DFT results

crystal	space group	method	remark	top optical phonon [cm⁻¹]
Hf₃Pt₃Ge₂C	I-4m2	PET-OMAD-S (machine-learned potential)	without LO-TO splitting	249
Ti₂RhPtGa₂	P-6m2	SevenNet-l3i5 (machine-learned potential)	without LO-TO splitting	235